amorphous InGaZnO4 with a low mass density of 4.75 g cm⁻³, O atom (neighbours Zn at 1.87 Å (which has 3 O), Zn at 1.95 Å (4 O), Ga at 2.04 Å (3 O); 2.96 Å from the defect) at an O vacancy (charge 0; the missing O was bonded to 1 In and 2 Ga; nearest metals Ga at 1.5 Å, In at 1.9 Å, Ga at 2.7 Å, Zn at 3.2 Å and Zn at 3.3 Å) by LAK with a full core hole on r²SCAN geometries (remark: such values missed their lab check; a learned potential made the glass) => O K-edge XAS onset shift vs. the same atom in the defect-free structure -0.64 eV, ΔE_centroid (O K-edge XAS, relative to the same atom without the defect) 0.08 eV
gaseous Mo(C6H6)(CO)3, name: (benzene)tricarbonylmolybdenum by PBE0-D3(BJ)//ωB97X-D3(BJ) (remark: not checked against measurements) => vertical ionization energy 7.57 eV, adiabatic IE 7.25 eV, adiabatic electron affinity EA_ad 0.43 eV, anion VDE 1.08 eV
TiN(100) + 22.4 F/nm² (adsorbed on the bare surface), cell area 0.71 nm² by r²SCAN+rVV10 (remark: a rebuilt layer, which a real surface needn't reach; the slab may be too thin) => average Bader charge, before surface modification, on surface Ti atoms that receive 1 added F 1.83 e, mean net atomic charge (Bader) after modification, surface Ti with 1 added F neighbors 2.05 e, initial mean bond distance to back-bonded N neighbors, intact bonds, for surface Ti that takes up 1 added F 2.102 Å, mean Ti–N back-bond length after modification, intact back bonds of surface Ti bonded to 1 added F 2.103 Å
Ge (#227), Pd interstitial at the (111) ISF, 0 charge state, referenced to its preferred site in the bulk by PBEsol on rescaled r²SCAN geometries (VASP) (remark: not checked against measurements; the reference site may not be converged) => segregation energy at a site with 6 germanium neighbours, 0.0 Å from the fault centre -0.181 eV
gas-phase reaction InCl2(OH) → InCl(OH) + Cl by PBE0-D3(BJ) => reactant In-Cl distance to the leaving group 2.308 Å, total Wiberg-Mayer bond order to the dissociating ligand 0.90, relaxed force constant of the bond that breaks 219 N/m, Σq_Bader over the atoms of the leaving ligand, reactant state -0.57 e, De to unrelaxed fragments 366 kJ mol⁻¹
isolated neutral Mn–Tl atom pair, lowest-lying state found, measured from the free-atom dissociation limit by scalar-relativistic MP2 (remark: not checked against measurements) => interaction energy at a separation of 0.3 Å 11115.3 eV, interaction energy at a separation of 0.35 Å 7350.9 eV, interaction energy at a separation of 0.8 Å 459.1 eV, interaction energy at a separation of 0.9 Å 284.3 eV
AlN(0001), with NH2 on three in four of the top Al atoms and NH3 on the rest, tetrakis(tert-butoxo)hafnium adsorbed, 1.00 nm² cell by optB88-vdW//r²SCAN+rVV10 (remark: not checked against measurements; crowded by its periodic images; the polar slab has an unscreened field) => non-dissociative adsorption energy (negative if bound) -1.48 eV
amorphous SiO2 film surface with an areal OH density of 4.1/nm², reaction O-H* + Ru(EtCp)(NC4H4) → O-Ru(EtCp)* + pyrrole (Ru(EtCp)(NC4H4) = (ethylcyclopentadienyl)(pyrrolyl)ruthenium), 1.45 nm² supercell, gas pressure 10 Pa by transition-state theory on optB88-vdW//r²SCAN+rVV10 (remark: r2SCAN+rVV10 missed its lab check on sticking probabilities; a lower path may exist; one patch of a glass that a learned potential made; the slab has a lower form) => Arrhenius parameter Ea for the rate constant from the adsorbed state at 250 °C 0.96 eV, log10 of the surface reaction rate constant relative to the adsorbed state, k in s⁻¹, T = 250 °C 3.3, common logarithm of the rate coefficient for the reverse process (per second) at 250 °C 9.3, log10 of the reactive sticking coefficient at 250 °C -2.4
bare W(110), reaction CF3COOH → C2OF3* + O* + H* (in which further bonds part too), 1.13 nm² cell by r²SCAN+rVV10 (remark: not checked against measurements; other bonds change too) => ΔE_rxn (separated reactants → adsorbed products, surface annealed) -5.44 eV
isolated neutral Xe–Bi atom pair, lowest electronic state located, positive if the negative end points away from Bi by scalar-relativistic r²SCAN => dipole moment μ at an interatomic distance of 0.4 Å -3.03 D, dipole moment μ at an interatomic distance of 0.45 Å -3.09 D, dipole moment μ at an interatomic distance of 0.5 Å -2.10 D, dipole moment μ at an interatomic distance of 0.6 Å -0.98 D, dipole moment μ at an interatomic distance of 0.7 Å 0.39 D, dipole moment μ at an interatomic distance of 0.8 Å 0.29 D
an adatom of S on free-standing monolayer SnS (puckered) by rev-vdW-DF2 (remark: an unsure charge correction; such values missed their lab check) => (+2/0) CTL above the VBM -0.32 eV, (+2/0) CTL below the CBM 1.83 eV, ε(+2/0) − E_vac -5.11 eV
surface decomposition of Al(C2H5)* to Al* + C2H5* on the mixed Al/Rh termination of RhAl(110) by optB88-vdW//rev-vdW-DF2 (remark: this method puts whole depositions too far uphill) => ΔrE for separately adsorbed species 0.92 eV
2H-WS2 (#194), H_S center by DD-RSH-CAM => H–W nearest-neighbour bond length for charge +1 2.06 Å, hydrogen displacement from the lattice site in the +1 charge state 0.53 Å, H–W nearest-neighbour bond length for charge 0 2.03 Å, hydrogen displacement from the lattice site in the 0 charge state 0.58 Å, H–W nearest-neighbour bond length for charge -1 1.95 Å, hydrogen displacement from the lattice site in the -1 charge state 0.63 Å
pseudomorphic Nb overlayer on Mo(110), 2 ML thick by r²SCAN+rVV10 => Φ 4.83 eV, shortest interfacial bond length to substrate Mo 2.80 Å, Bader partial charge per atom in the first layer 0.27 e, top-layer spin magnetic moment per atom (Hirshfeld, absolute value) 0.00 μ_B, surface-layer d-band centre with respect to the Fermi level 0.99 eV
wurtzite AlN with 8.33% of the anions replaced by P, Al48P4N44 supercell, zero stress by r²SCAN+rVV10 => V per cation 22.00 Å3, c/a ratio 1.600, mean wurtzite internal parameter u 0.3824
gas-phase dissociative ionization e⁻ + Sb(vinyl)Cl2 → Sb(vinyl)Cl + Cl⁺ + 2 e⁻ by r²SCAN-D4//ωB97X-D3(BJ) (remark: not checked against measurements) => thermochemical threshold at 0 K 16.35 eV
CdSe (#186), 1/3[-12-10](10-10) slip, narrowly spaced planes, interplanar spacing 1.25 Å by LDA on r²SCAN geometries (remark: not checked against measurements) => unstable SFE with out-of-plane relaxation only 1013 mJ/m²
hydroxylated monoclinic ZrO2(-111) (4.5 bridging OH per nm²) with adsorbed BH3, molecular adsorption, coverage 0.75 nm⁻² by ωB97M-V//r²SCAN+rVV10 (remark: not checked against measurements; counts from the monomer, though the vapour can be largely dimers; a bond of the surface opens) => E_ads (negative for stable adsorption) -2.16 eV
copper substituted for silicon at the (112)[1-10] symmetrical tilt grain boundary in C11b-structured MoSi2, one segregated atom for every 0.82 nm² of boundary by RPBE (remark: not checked against measurements) => Rice-Wang change in work of separation per solute atom, solute at its most stable site on either fracture surface (negative if embrittling) -0.02 eV
clean stepped Si(001)-2×1 with rebonded SB steps, reaction SiH2Cl2(g) → SiHCl2* + H* (dissociative adsorption) at the two atoms of the upper terrace's last dimer (bare Si and bare Si), surface supercell of 4.73 nm² by r²SCAN+rVV10 (remark: the steps were kept buckled, though a level form with spins is lower in some methods) => difference in zero-point energy between the transition state and the adsorbed state 0.00 eV, zero-point vibrational contribution to the energy of the activated complex, relative to the separated reactants -0.01 eV, ΔZPE_ads before reaction -0.01 eV, zero-point vibrational contribution to the energy of reaction, with the separated reactants as the zero of energy and the product as the final state 0.02 eV
gas-phase negative ion formation via e⁻ + TiClBr → TiCl⁻ + Br by ωB97M-V//ωB97X-D3(BJ) (remark: not checked against measurements) => thermochemical threshold at 0 K 3.13 eV
ferroelectric orthorhombic HfO2, C_O center, charge +3, spin 1/2, on the O site with 4 Hf at a mean 2.18 Å, about C1 symmetry, nucleus: C with 2 O at 1.39 Å and 3 Hf at 2.25 to 2.74 Å, part of the defect and with the most spin by DFT-HSE06 (remark: the electron may be partly the host's own) => smallest-magnitude principal component of the carbon-13 HFC tensor 14.3 MHz, A(¹³C) principal value (second largest in magnitude) 17.8 MHz, ¹³C hyperfine tensor eigenvalue with the largest absolute value 211 MHz, core spin-polarisation contribution to the ¹³C Fermi contact term -73.1 MHz
the reaction Mo(N(CH3)2)4(g) + 2 Si2H6(g) → Mo(s) + 4 SiH3N(CH3)2(g) by r²SCAN+rVV10//rev-vdW-DF2 (remark: this method missed its lab check, putting depositions too far uphill) => electronic energy of reaction -3.07 eV, ΔG_rxn (200 °C, each gas at 1 bar) -3.77 eV, ΔG_rxn (300 °C, each gas at 1 bar) -3.93 eV, ΔG_rxn (400 °C, each gas at 1 bar) -4.08 eV
α-PbO2-type (TiO2)_8 cell with Ga occupying 2 and Sb occupying 2 of the Ti positions, relaxed to zero stress, lowest-energy configuration sampled by DFT (LDA) (remark: the same calculation in r2SCAN+rVV10 missed its lab check; these methods wrongly put other TiO2 phases below rutile; the α-PbO2-type cell's phonons weren't tested) => total energy with respect to the rutile phase 25.7 meV per formula unit